Simulation summary

PBEsol run on ZrCu3S4 (I-42m) finished: formation enthalpy = -0.66 eV per atom
r2SCAN+D3(BJ) run on Al2PbBr6 (R3), on the lattice of Ga2PbBr6 finished: lowest optical-branch frequency at the BZ center (negative for an imaginary mode) = 27.96 cm⁻¹
MACE-MPA-0+D3(BJ) (machine-learned potential) run on Be2LiGaSe4 (I-42m) finished: shear modulus (VRH average) = 31.03 GPa, VRH Young's modulus = 80.12 GPa, elastic tensor component C11 = 85.46 GPa, elastic tensor component C12 = 48.33 GPa, elastic tensor component C13 = 51.81 GPa, elastic tensor component C33 = 103.7 GPa
HISS run on AgZnAsO₄ (I-4) finished: theoretical direct band gap = 4.334 eV
PBEsol run on BaSrAu2P2 (P-3m1) finished: shear modulus (VRH average) = 38.64 GPa, VRH Young's modulus = 97.58 GPa, elastic tensor component C11 = 143.8 GPa, elastic tensor component C12 = 45.17 GPa, elastic tensor component C13 = 42.87 GPa, elastic tensor component C33 = 86.28 GPa
HSE06+D3(BJ) run on Sn₃PtS₆Se₂ (P3m1), uniaxial strain ∥ [11-20]: +2.4%, transverse dimensions constant finished: theoretical direct band gap = 1.998 eV
AM05 run on Sr₂AgAuO₄ (C2/m) finished: cell volume per atom = 15.6 Å³ per atom
PBEsol run on MgGa₃ (P4/mmm) finished: elastic-constant Debye temperature TD = 214.7 K